{"compound": "zinc-blende SiGe", "space_group": "F-43m", "system": "P on Ge's site next to a vacancy of Si, an ordered alloy, charge -2, spin 1/2, about Cs symmetry, nucleus: P with 3 Si at 2.30 Å, part of the defect, 3.66 Å from the atom with the most spin", "method": "HSE06", "remark": "the isotropic part lacks core polarization", "³¹P principal hyperfine coupling constant (smallest in magnitude) [MHz]": -7.95, "³¹P principal hyperfine coupling constant (intermediate in magnitude) [MHz]": -8.89, "³¹P HFC A_zz (principal value of largest magnitude) [MHz]": -9.89}
{"compound": "cubic indium phosphide", "space_group": "F-43m, No. 216", "system": "P vacancy defect (Vac_P), charge +2, spin 1/2, about C3v symmetry, nucleus: P with 4 In at 2.51 to 2.59 Å, 2.51 Å from the atom with the most spin, mean of 3 alike", "method": "HSE06", "remark": "this charge is never the stable one; the isotropic part lacks core polarization", "³¹P principal hyperfine coupling constant (smallest in magnitude) [MHz]": -0.50, "³¹P principal hyperfine coupling constant (intermediate in magnitude) [MHz]": 0.60, "³¹P HFC A_zz (principal value of largest magnitude) [MHz]": 19.1}
{"compound": "beta-silicon nitride", "system": "P–C defect pair (P_Si–C_N), charge -1, spin 1/2, on the N site with 3 Si at a mean 1.74 Å, about Cs symmetry, nucleus: P with 1 C at 1.71 Å and 3 N at 1.73 to 1.82 Å, part of the defect and with the most spin", "method": "HSE06", "remark": "this charge is never the stable one; the isotropic part lacks core polarization", "³¹P principal hyperfine coupling constant (smallest in magnitude) [MHz]": 2750, "³¹P principal hyperfine coupling constant (intermediate in magnitude) [MHz]": 2797, "³¹P HFC A_zz (principal value of largest magnitude) [MHz]": 3110}
{"compound": "cubic gallium phosphide", "system": "phosphorus–gallium divacancy (Vac_P–Vac_Ga), charge -3, spin 1/2, about Cs symmetry, nucleus: P with 4 Ga at 2.35 to 2.39 Å, 2.39 Å from the atom with the most spin, mean of 2 alike", "method": "HSE06", "remark": "the isotropic part lacks core polarization", "³¹P principal hyperfine coupling constant (smallest in magnitude) [MHz]": 108, "³¹P principal hyperfine coupling constant (intermediate in magnitude) [MHz]": 112, "³¹P HFC A_zz (principal value of largest magnitude) [MHz]": 155}
{"compound": "tetragonal hafnium silicate (HfSiO4)", "space_group": "I4_1/amd, No. 141", "system": "P incorporated on the Si sublattice (P_Si), charge 0, spin 1/2, about C2 symmetry, nucleus: P with 4 O at 1.60 to 1.68 Å, part of the defect and with the most spin", "method": "HSE06", "remark": "this charge is never the stable one; the isotropic part lacks core polarization", "³¹P principal hyperfine coupling constant (smallest in magnitude) [MHz]": 2808, "³¹P principal hyperfine coupling constant (intermediate in magnitude) [MHz]": 2850, "³¹P HFC A_zz (principal value of largest magnitude) [MHz]": 3218}
{"compound": "4H-silicon carbide", "system": "P–N defect pair (P_C–N_C), 4H polytype, charge +1, spin 1/2, on the hexagonal site of C and the hexagonal site of C, about C1 symmetry, nucleus: P with 4 Si at 2.15 to 2.20 Å, part of the defect, 2.2 Å from the atom with the most spin", "method": "HSE06", "remark": "sensitive to the k-mesh; the isotropic part lacks core polarization", "³¹P principal hyperfine coupling constant (smallest in magnitude) [MHz]": 107, "³¹P principal hyperfine coupling constant (intermediate in magnitude) [MHz]": 110, "³¹P HFC A_zz (principal value of largest magnitude) [MHz]": 118}